Computed values

| Formula | Space group | Functional | Result |
|---|---|---|---|
| triclinic C34H32CoN6O6 | P-1 | r²SCAN+rVV10 | mean Bader basin volume (N) 14.0 Å³; mean Bader basin volume (H) 5.4 Å³; mean Bader basin volume (Co) 9.0 Å³; mean Bader basin volume (C) 10.7 Å³; mean Bader basin volume (O) 15.5 Å³ |
| orthorhombic InAlO3 | Pnma | r²SCAN | field gradient Vzz (In) -8.12 ×10²¹ V/m²; field gradient's asymmetry (In) 0.55; quadrupole coupling size (In) 152 MHz; highest NQR line (In) 24.6 MHz; field gradient Vzz (Al) 0.69 ×10²¹ V/m²; field gradient's asymmetry (Al) 0.24 |
| Sr4Ge5Si2 | P2/m | r²SCAN | states at the Fermi level per eV per atom of its element (Sr 4d) 0.46; states at the Fermi level per eV per atom of its element (Ge 4s) 0.053; states at the Fermi level per eV per atom of its element (Ge 4p) 0.34; states at the Fermi level per eV per atom of its element (Si 3p) 0.31 |
| monoclinic TiV6Mn2 | C2/m | r²SCAN | shear modulus 64.4 GPa; Young's modulus 175 GPa; Poisson ratio 0.36; density 6.66 g/cm³; hydrostatic bulk modulus 205 GPa; universal anisotropy index 1.0 |
| tetragonal SrLaRu2Si2 | P4mm | r²SCAN | reflectance (450 nm) 37 %; reflectance (550 nm) 42 %; reflectance (633 nm) 43 %; reflectance (650 nm) 42 % |
| monoclinic Co3Ti(PO4)4 | Pm | r²SCAN+U | elastic constant (C44) 54.8 GPa; elastic constant (C55) 48.2 GPa; elastic constant (C66) 38.3 GPa; elastic constant (C15) -0.2 GPa; elastic constant (C25) 2.9 GPa; elastic constant (C35) -9.0 GPa |
| tetragonal NaGdTiO4 | P4/nmm | r²SCAN | mean Bader charge (Na) 0.89 e; mean Bader charge (Gd) 2.15 e; mean Bader charge (Ti) 2.28 e; mean Bader charge (O) -1.33 e |
| monoclinic Y6SiAs2Se3 | C2/m | r²SCAN | shear modulus 52.3 GPa; Young's modulus 128 GPa; Poisson ratio 0.23; density 5.35 g/cm³; hydrostatic bulk modulus 78.3 GPa; universal anisotropy index 0.59 |
| melilite-type K2CoV2O7 | - | r²SCAN+U | other spins edge below the valence band top 0.32 eV; other spins edge above the conduction band bottom 0.07 eV |
| Ba2CaCoFe2F14 | C2/c | r²SCAN+U | distance to the next valence band of its spin 0.00 eV; distance to the valence top of the other spin 0.78 eV |
| trigonal RaTiTeO6 | P-31c | r²SCAN | electron mass (in the ab plane) 0.74 m_e |
| SrGe2O5 | C2/c | r²SCAN | r2SCAN gap without the coupling 3.22 eV |